First-principles data

Si (Fd-3m) with Mn on 1.56% of the Si sites (7.7×10²⁰ cm⁻³), periodic array of neutral dopants, at the undoped r2SCAN lattice, site symmetry -43m, no spin-orbit coupling by DFT (r2SCAN) (remark: not checked against measurements; the valence band edge is ill-defined) => calculated average energy of the next-to-lowest majority-spin dopant-induced band in the gap, from the valence band edge 0.49 eV, calculated E − E_V at the bottom of the second-lowest majority-spin in-gap impurity band 0.34 eV, calculated E_top − E_VBM of the second-lowest majority-spin impurity band in the gap 0.73 eV, electron occupancy of the next-to-lowest majority-spin impurity band in the gap 6 %, share on Mn of the second-lowest majority-spin impurity band in the gap 27 %, projection of the second-lowest majority-spin in-gap impurity band onto the atoms adjacent to Mn 26 %
GaN (hexagonal, P63mc) with 2.78% Sn occupancy on the N site (1.2×10²¹ cm⁻³), periodic dopants in charge state q = 0, undoped lattice parameters from r2SCAN, w/o SOC by HSE06 on r²SCAN geometries (remark: not checked against measurements) => calculated average energy of the next-to-lowest majority-spin dopant-induced band in the gap, from the valence band edge 1.66 eV, calculated E − E_V at the bottom of the second-lowest majority-spin in-gap impurity band 1.43 eV, calculated E_top − E_VBM of the second-lowest majority-spin impurity band in the gap 1.92 eV, electron occupancy of the next-to-lowest majority-spin impurity band in the gap 100 %, share on Sn of the second-lowest majority-spin impurity band in the gap 35 %, projection of the second-lowest majority-spin in-gap impurity band onto the atoms adjacent to Sn 23 %
2H-MoSe2 (P63/mmc) with Mn on 4.17% of the Mo sites (6.7×10²⁰ cm⁻³), bulk layered crystal, periodic array of neutral dopants, at the undoped r2SCAN+rVV10 lattice, site symmetry mm2, no spin-orbit coupling by LAK on r²SCAN+rVV10 geometries (remark: not checked against measurements; another form is close in energy, and other methods may prefer it; the valence band edge is ill-defined) => calculated average energy of the next-to-lowest majority-spin dopant-induced band in the gap, from the valence band edge 0.82 eV, calculated E − E_V at the bottom of the second-lowest majority-spin in-gap impurity band 0.58 eV, calculated E_top − E_VBM of the second-lowest majority-spin impurity band in the gap 1.06 eV, electron occupancy of the next-to-lowest majority-spin impurity band in the gap 0.0 %, share on Mn of the second-lowest majority-spin impurity band in the gap 24 %, projection of the second-lowest majority-spin in-gap impurity band onto the atoms adjacent to Mn 27 %
β-Ga2O3 (C2/m) with W on 8.33% of the Ga sites (3.2×10²¹ cm⁻³), periodic array of neutral dopants, site beside 6 O, at the undoped r2SCAN lattice, site symmetry m, no spin-orbit coupling by LAK on r²SCAN geometries (remark: not checked against measurements) => calculated average energy of the next-to-lowest majority-spin dopant-induced band in the gap, from the valence band edge 3.49 eV, calculated E − E_V at the bottom of the second-lowest majority-spin in-gap impurity band 3.40 eV, calculated E_top − E_VBM of the second-lowest majority-spin impurity band in the gap 3.57 eV, electron occupancy of the next-to-lowest majority-spin impurity band in the gap 100 %, share on W of the second-lowest majority-spin impurity band in the gap 78 %, projection of the second-lowest majority-spin in-gap impurity band onto the atoms adjacent to W 13 %
substitutionally Nb-doped HfS2 (P-3m1, 2.08% of Hf sites, 3.1×10²⁰ cm⁻³), bulk layered crystal, periodic array of neutral dopants, at the undoped r2SCAN+rVV10 lattice, site symmetry 2/m, no spin-orbit coupling by TASK on r²SCAN+rVV10 geometries (remark: not checked against measurements; another form is close in energy, and other methods may prefer it) => calculated average energy of the next-to-lowest majority-spin dopant-induced band in the gap, from the valence band edge 1.54 eV, calculated E − E_V at the bottom of the second-lowest majority-spin in-gap impurity band 1.44 eV, calculated E_top − E_VBM of the second-lowest majority-spin impurity band in the gap 1.61 eV, electron occupancy of the next-to-lowest majority-spin impurity band in the gap 0.0 %, share on Nb of the second-lowest majority-spin impurity band in the gap 62 %, projection of the second-lowest majority-spin in-gap impurity band onto the atoms adjacent to Nb 15 %